[r2SCAN] orthorhombic ZrSi2 (space group #63), interstitial O (O_i) diffusion, (010) in-plane diffusion, highest-lying saddle configuration, oxygen neighboured by 2 Si and 1 Zr: QTAIM atomic charge q(O) = -1.60 e, oxygen atomic volume V from Bader partitioning = 11.1 Å3
[PBEsol (partly with r2SCAN force constants) + T-matrix and Boltzmann transport] ZnInGaO4 (space group R3m), Gd on In's site, ordered model, neutral, 1e20 defects/cm³ (remark: the same calculation in r2SCAN missed its lab check; the real, disordered material conducts heat much less well): phonon thermal conductivity normal to the c-axis at 300 K = 23.2 W/m-K, κph(300 K) along c = 15.8 W/m-K
[r2SCAN+rVV10//rev-vdW-DF2] SiH3SiHSiH3–H bond-breaking step Si3H8* → SiH3SiHSiH3* + H* on Si-terminated CoSi2(111) with 3.6 CO nm⁻² preadsorbed, surface cell area 1.12 nm² (remark: the same calculation in rev-vdW-DF2 missed its lab check on clean surfaces' barriers; an adsorbed state may be short-lived): reverse Ea relative to isolated adsorbed products = 1.34 eV
[r2SCAN] polar orthorhombic (Pca21) ZrO2 with Ti on 12.5% of the cation sites, (001) film at 0% biaxial strain, one quasi-random Zr28Ti4O64 cell, uniform polarization reversal with oxygen crossing the cation planes, through Pbcm (remark: the same calculation in r2SCAN+rVV10 missed its lab check; real films switch at far lower fields): intrinsic coercive field from max. dE/dP along the path, forward switching = 12.6 MV/cm, intrinsic coercive field from max. dE/dP along the path, backward switching = 12.5 MV/cm
[HSE06] interstitial H near the interface of Al2O3 on Si(001), 0.2 Å into the amorphous Al2O3 from interface 1, the upper (001) face of Si against Al2O3, bonded to 1 O at charge +1, bonded to 1 Si at charge -1, Fermi level at the VBM of Si, against H2 molecules (remark: one site in one model; includes a wider rearrangement of the stack; not converged with the cell's size; its depth differs with its charge; not checked against measurements): formation energy of the +1 charge state = -0.28 eV
[PBE0-D3(BJ)/SMD//B3LYP-D4] Si-Si bond-cleavage reaction of SiH2(NH2)-SiH3 with OH⁻ in aqueous medium (Si-rich silicon nitride cluster model), explicit solvation by 3 further H2O, 1 mol dm⁻³ etchant, by an associative mechanism (remark: this method missed its lab check; the change with temperature is unreliable): log10 of the pseudo-first-order Eyring rate constant per bond in s⁻¹ at 80 °C and 1 mol/L etchant = 5.8
[r2SCAN] In-Ga-Zn oxide (amorphous, 1:4:1 metal atomic ratio), O atom (bonded to 3 Ga and 1 Zn; to 2 Ga and 1 Zn without the defect; 2.47 Å from the defect) at interstitial H (charge -1; as H on metal; nearest metals Ga at 1.7 Å, Zn at 1.9 Å, Zn at 2.6 Å, Ga at 3.1 Å and Ga at 3.3 Å) (remark: such values missed their lab check; a learned potential made the glass; usually not the lowest form at this charge): NQCC C_Q for ¹⁷O = 3.20 MHz, quadrupolar asymmetry parameter ηQ = 0.64
[PW6B95-D3(BJ)//ωB97X-D3(BJ)] BBr3 + GeH3 → BBr2 + GeH3Br (abstraction, gas phase): enthalpy change of the reaction at 298 K = 60.6 kJ/mol